Formula & Symmetry & Theory & Volume [A^3/atom] \\
\hline
PbInScCl6 & P312 & HSE06 hybrid DFT & 33.2 \\